DFT results

HSE06//r2SCAN+rVV10 gives the reaction O(surface) + Br2(g) → 2 Br(surface) + 1/2 O2(g) on initially clean hexagonal La2O3(0001) slab in which 1.7 O nm⁻² have each been replaced by 2 Br (1.20 nm² cell) (remark: not checked against measurements) a mean differential reaction energy over the range from zero to this coverage of -1.16 eV. rev-vdW-DF2//r2SCAN+rVV10 gives the reaction 1/2 S2(g) → S(surface) on initially bare Al(100), after adsorbing 6.3 S per nm² (1.27 nm² cell) (remark: r2SCAN+rVV10 missed its lab check; a rebuilt layer, which a real surface needn't reach) a mean differential reaction energy over the range from zero to this coverage of -2.63 eV and an average ΔE of reaction over the coverage range from 3.1 per nm² to the present coverage of -2.63 eV. HSE06//r2SCAN+rVV10 gives the reaction O(surface) + H2S(g) → S(surface) + H2O(g) on initially bare α-quartz SiO2(0001), closed by siloxane bridges, after replacing 2.8 O per nm² by S (1.44 nm² cell) (remark: not checked against measurements) a mean differential reaction energy over the range from zero to this coverage of 1.37 eV and an average ΔE of reaction over the coverage range from 1.4 per nm² to the present coverage of 1.08 eV. r2SCAN+rVV10 predicts that the reaction HBr(g) → HBr(surface, split or whole) on α-Al2O3(1-102) following HBr adsorption on the bare surface to θ = 1.6 nm⁻² (1.22 nm² cell) (remark: not checked against measurements) has a mean differential reaction energy over the range from zero to this coverage of -2.07 eV and an average ΔE of reaction over the coverage range from 0.8 per nm² to the present coverage of -2.09 eV. rev-vdW-DF2//r2SCAN+rVV10 predicts that the reaction HF(g) → F(surface) + 1/2 H2(g) on initially bare Si(111), with adatoms and rest atoms (2×2), after adsorbing 10.4 F per nm² (1.53 nm² cell) (remark: r2SCAN+rVV10 missed its lab check on metals; a rebuilt layer, which a real surface needn't reach) has a mean differential reaction energy over the range from zero to this coverage of -1.73 eV. RPBE//r2SCAN+rVV10 predicts that the reaction 1/2 Br2(g) → Br(surface) on Br adsorbed on clean Ru(10-10), coverage 8.7 nm⁻² (0.92 nm² cell) (remark: r2SCAN+rVV10 missed its lab check; r2SCAN+rVV10's magnetism here may be an artefact) has a mean differential reaction energy over the range from zero to this coverage of -1.52 eV and an average ΔE of reaction over the coverage range from 6.5 per nm² to the present coverage of -0.85 eV. RPBE//r2SCAN+rVV10 predicts that the reaction 1/2 F2(g) → F(surface) on initially bare HfN(100), after adsorbing 19.6 F per nm² (0.81 nm² cell) (remark: not checked against measurements; a rebuilt layer, which a real surface needn't reach; the slab may be too thin) has a mean differential reaction energy over the range from zero to this coverage of -4.41 eV and an average ΔE of reaction over the coverage range from 14.7 per nm² to the present coverage of -4.45 eV. RPBE//r2SCAN+rVV10 gives the reaction O(surface) + H2S(g) → S(surface) + H2O(g) on initially bare tetragonal SrTiO3(001), SrO-ended, after replacing 7.4 O per nm² by S (1.21 nm² cell) (remark: not checked against measurements; a rebuilt layer, which a real surface needn't reach) a mean differential reaction energy over the range from zero to this coverage of -0.13 eV and an average ΔE of reaction over the coverage range from 5.0 per nm² to the present coverage of 0.79 eV. RPBE//r2SCAN+rVV10 gives the reaction NH2(surface) + 1/2 F2(g) → F(surface) + 1/2 N2(g) + H2(g) on β-Si3N4(10-10) with 4.5 NH2 and 4.5 NH per nm², after replacing 1.5 NH2 per nm² by F (1.32 nm² cell) (remark: not checked against measurements) a mean differential reaction energy over the range from zero to this coverage of -3.09 eV. RPBE//r2SCAN+rVV10 predicts that the reaction O(surface) + 2 HBr(g) → 2 Br(surface) + H2O(g) on Br-substituted rutile GeO2(110) (initially bare, 3.7 O/nm² replaced, 2 Br per O) (1.07 nm² cell) (remark: not checked against measurements; a rebuilt layer, which a real surface needn't reach; sensitive to the slab's thickness; this coverage is unstable against its neighbours, or a lower structure was missed) has a mean differential reaction energy over the range from zero to this coverage of -0.15 eV and an average ΔE of reaction over the coverage range from 2.8 per nm² to the present coverage of -0.22 eV. rev-vdW-DF2//r2SCAN+rVV10 gives the reaction 1/2 F2(g) → F(surface) on F adsorbed on clean W(100), coverage 7.5 nm⁻² (0.80 nm² cell) (remark: r2SCAN+rVV10 missed its lab check; r2SCAN+rVV10's magnetism here may be an artefact) a mean differential reaction energy over the range from zero to this coverage of -4.50 eV and an average ΔE of reaction over the coverage range from 5.0 per nm² to the present coverage of -4.51 eV. rev-vdW-DF2//r2SCAN+rVV10 gives the reaction 1/2 I2(g) → I(surface) on initially bare Ge(100), with buckled dimers (p(2×2)), after adsorbing 3.1 I per nm² (1.28 nm² cell) (remark: r2SCAN+rVV10 missed its lab check on metals) a mean differential reaction energy over the range from zero to this coverage of -1.47 eV and an average ΔE of reaction over the coverage range from 1.6 per nm² to the present coverage of -1.46 eV. r2SCAN+rVV10 gives the reaction NH3(g) → N(surface) + 3/2 H2(g) on N adsorbed on clean Rh(111), coverage 8.0 nm⁻² (0.75 nm² cell) (remark: this method missed its lab check; r2SCAN+rVV10's magnetism here may be an artefact) a mean differential reaction energy over the range from zero to this coverage of 0.90 eV. r2SCAN+rVV10 gives the reaction 1/2 Br2(g) → Br(surface) on Br adsorbed on clean Pd(111), coverage 1.3 nm⁻² (0.79 nm² cell) (remark: this method missed its lab check; its electronic state is in doubt; r2SCAN+rVV10's magnetism here may be an artefact) a mean differential reaction energy over the range from zero to this coverage of -2.15 eV. HSE06//r2SCAN+rVV10 predicts that the reaction O(surface) + H2S(g) → S(surface) + H2O(g) on initially clean monoclinic WO3(001) with 3.7 O atoms per nm² replaced by S (1.08 nm² cell) (remark: not checked against measurements) has a mean differential reaction energy over the range from zero to this coverage of 0.14 eV and an average ΔE of reaction over the coverage range from 2.8 per nm² to the present coverage of 0.14 eV. RPBE//r2SCAN+rVV10 gives the reaction H2O(g) → O(surface) + H2(g) on ZrN(100) surface carrying 9.5 adsorbed oxygen atoms per nm², with no adsorbates beforehand (0.84 nm² cell) (remark: not checked against measurements; a rebuilt layer, which a real surface needn't reach; the slab may be too thin) a mean differential reaction energy over the range from zero to this coverage of -1.23 eV. r2SCAN+rVV10 predicts that the reaction O(g) → O(surface) on O adsorbed on clean Ir(111), coverage 15.7 nm⁻² (0.76 nm² cell) (remark: this method missed its lab check; a rebuilt layer, which a real surface needn't reach) has a mean differential reaction energy over the range from zero to this coverage of -4.11 eV. RPBE//r2SCAN+rVV10 gives the reaction HF(g) → HF(surface, split or whole) on amorphous HfO2 with 6.7 OH/nm² after adsorption of 1.7 HF/nm² (1.20 nm² cell) (remark: not checked against measurements; a rebuilt layer, which a real surface needn't reach; one patch of a glass that a learned potential made) an average ΔE of reaction over the coverage range from 0.8 per nm² to the present coverage of -1.87 eV. RPBE//r2SCAN+rVV10 gives the reaction H(surface) + HF(g) → F(surface) + H2(g) on 4H-SiC(000-1) (top C atoms each bonded to one H) after replacing 12.2 H/nm² with F (0.98 nm² cell) (remark: r2SCAN+rVV10 missed its lab check on metals; a rebuilt layer, which a real surface needn't reach; on the hexagonally stacked one of this polytype's two terraces) a mean differential reaction energy over the range from zero to this coverage of 0.14 eV and an average ΔE of reaction over the coverage range from 9.2 per nm² to the present coverage of -0.94 eV. HSE06//r2SCAN+rVV10 predicts that the reaction H2O(g) → O(surface) + H2(g) on InP(110) surface carrying 2.0 adsorbed oxygen atoms per nm², with no adsorbates beforehand (1.47 nm² cell) (remark: r2SCAN+rVV10 missed its lab check on metals; a rebuilt layer, which a real surface needn't reach) has a mean differential reaction energy over the range from zero to this coverage of -0.04 eV. RPA@PBEsol//r2SCAN+rVV10 predicts that the reaction HF(g) → HF(surface, split or whole) on hydroxylated monoclinic ZrO2(001), with 7.5 bridging OH per nm², after adsorbing 0.9 HF per nm² (1.07 nm² cell) (remark: not checked against measurements) has a mean differential reaction energy over the range from zero to this coverage of -1.33 eV. r2SCAN+rVV10 predicts that the reaction O(surface) + F2(g) → 2 F(surface) + 1/2 O2(g) on F-substituted rutile SnO2(110) (initially bare, 2.3 O/nm² replaced, 2 F per O) (1.29 nm² cell) (remark: not checked against measurements; sensitive to the slab's thickness) has a mean differential reaction energy over the range from zero to this coverage of -5.29 eV. r2SCAN+rVV10 predicts that the reaction OH(surface) + HCl(g) → Cl(surface) + H2O(g) on hydroxylated MgO(111) with 9.8 of its 13.1 bridging OH groups per nm² replaced by Cl (0.92 nm² cell) (remark: not checked against measurements; a rebuilt layer, which a real surface needn't reach) has a mean differential reaction energy over the range from zero to this coverage of 0.34 eV and an average ΔE of reaction over the coverage range from 6.6 per nm² to the present coverage of 0.67 eV. r2SCAN+rVV10 gives the reaction S(g) → S(surface) on S adsorbed on clean Nb(110), coverage 4.3 nm⁻² (0.92 nm² cell) (remark: this method missed its lab check) a mean differential reaction energy over the range from zero to this coverage of -6.85 eV.